Formula, Space group, Functional, Remark, Energy of formation [eV per atom]
Ru2GeSi, P21, rSCAN, doubtful: it includes the strain energy of another functional's geometry, -0.44
Ti4Ni4GeSi3, Pm, PBEsol, -, -0.87
ordered Mg₀.₅Hg₀.₅Se, No. 156, WC, -, -0.77
CsKAg2TiTe4, Pma2, LDA, doubtful: it includes the strain energy of another functional's geometry, -0.66